LAK + Landauer transport predicts that the Σ9(552)/(1̄1̄2)[11̄0] asymmetric tilt GB in fcc Al (remark: the same calculation in r2SCAN missed its lab check) has a resistance–area product (RA) of 0.425 fΩ m², a R̄ (incident from (552) grain) of 35.9 %, a R̄ (incident from (1̄1̄2) grain) of 37.7 % and a Landauer conductance per unit cross-sectional area of 0.8650 ×10¹⁵ S/m².
PBEsol + Landauer transport predicts that the fcc rhodium (111) junction with a 4-atomic-plane rock-salt TiC(001) liner (lowest layer named first, shared in-plane supercell holding 15:10:15 surface cells, peak strain 1.4%, angle between close-packed rows across the lower interface 4°, across the upper 4°, metal on the two sides in twinned orientations) (remark: the same calculation in r2SCAN missed its lab check on sharp joins of pure metals; an idealized interface) has a resistance–area product (RA) of 2.97 fΩ m², an average electron reflection coefficient of 86.8 % and a Landauer conductance per unit cross-sectional area of 0.2925 ×10¹⁵ S/m².